Simulation summary

DFT (r2SCAN) run on SrNiGa₃ in I4mm, tetragonal, substitutional Si on the Ga site (Si_Ga) (6-fold site), 6.67% Si substitution finished: unit-cell parameter a = 4.287 Å, c-axis length = 10.32 Å, mean dopant–neighbour distance over the 2 closest atoms = 2.301 Å, ΔV/V (per-atom volumes) = -0.693 %
SevenNet-l3i5 (machine-learned potential) run on B19 MoRh(001), thickness t = 9.6 Å finished: surface formation energy = 1.88 J/m^2
DFT (r2SCAN) run on θ-MnN, substitutional Ni on the Mn site (Ni_Mn), 1-in-16 replacement finished: substitution energy = 1.70 eV
DFT-PBEsol run on VCuGa₂ in P4/mmm, tetragonal, neutral antisite Ga on the vanadium sublattice (Ga_V), 32-site supercell finished: electronic density of states near the Fermi level (within about 0.4 eV) = 0.486 states/eV per atom
DFT (LDA) run on CaP₃ in C2/m, monoclinic (remark: doubtful: it includes the strain energy of another functional's geometry) finished: E_form = -0.70 eV per atom
DFT (r2SCAN) run on MgCd₄Se₅(100) in I4̄, tetragonal, thickness t = 4.8 Å finished: VBM depth below vacuum = 6.13 eV
DFT-PBEsol run on TaAu₅(010) in Amm2, orthorhombic, thickness t = 4.2 Å finished: electron work function = 4.95 eV
DFT (r2SCAN) run on NiSi in Pmmn, (100) surface, 5.9 Å film finished: average nearest-neighbor distance = 2.290 Å, slab thickness between the outermost nuclei = 4.307 Å, shortest interatomic distance d_min = 2.252 Å
PBEsol+DMFT run on RhSbS₃ in P2₁/m, monoclinic, two-dimensional structure, 1L nanosheet finished: highest long-lived on-site d-electron moment in the paramagnetic (PM) phase = 0.033 μ_B, maximum equal-time d-shell moment = 1.177 μ_B
DFT (r2SCAN) run on Ag₂HgGeS₂Se₂ in C2, monoclinic, substitutional Au on the Hg site (Au_Hg), 1-in-4 replacement finished: unit-cell parameter a = 13.04 Å, length of lattice vector b = 5.762 Å, c-axis length = 5.784 Å, mean dopant–neighbour distance over the 4 closest atoms = 2.545 Å, ΔV/V (per-atom volumes) = -0.822 %
PET-OMat-S (machine-learned potential) run on ZrNiIr in Imma, orthorhombic finished: E_form = -0.65 eV per atom
DFT (r2SCAN) run on WAl₅ in P6₃22, hexagonal, substitutional Rh on the W site (Rh_W), 1-in-8 replacement (remark: doubtful) finished: substitution energy = -0.86 eV
r2SCAN+rVV10 run on AuCoF₆ in P1̄, triclinic, two-dimensional structure, 3 ML finished: VBM depth below vacuum = 8.68 eV
DFT (r2SCAN) run on RuTlOCl₄, substitutional S on the Cl site (S_Cl) in a sheet, 1-in-16 replacement finished: electronic density of states near the Fermi level (within about 0.4 eV) = 0.365 states/eV per atom
PET-OMat-S (machine-learned potential) run on RbSb in P2₁/c, monoclinic, substitutional S on the Sb site (S_Sb) (8-fold site), 1-in-16 replacement finished: substitution energy = -0.63 eV
hybrid DFT (HSE06) run on BaAg₂Sn₂ in Fmmm, orthorhombic finished: computed Eg = 0.00 eV